| Compound | Space group | Functional | Computed band gap [eV] |
|---|---|---|---|
| monoclinic HgIn2Se2Te2 | C2 | hybrid DFT (HSE06) | 1.21 |